Simulation summary

r²SCAN gives RuCu (Pmma) a density ρ of 10.84 g/cm³, an E_compound − E_competing phases of 31 meV per atom, an E_coh per atom of 5.06 eV atom⁻¹ and a density of states at the Fermi level of 0.57 per eV per atom.